| compound | symmetry | theory | result |
|---|---|---|---|
| GaCo3V2 | Cmmm | r2SCAN | Vzz(V) -2.62 ×10²¹ V/m²; vanadium electric field gradient (EFG) asymmetry parameter 0.56; magnitude of the V quadrupole coupling constant 3.29 MHz; V NQR frequency ν_NQR (highest line) 0.683 MHz; Vzz(Ga) 5.57 ×10²¹ V/m²; gallium electric field gradient (EFG) asymmetry parameter 0.37 |
| PdNi | Cmcm | r2SCAN | Im ε_inter at ħω = 3 eV 12; Im ε_inter at ħω = 5 eV 5.0 |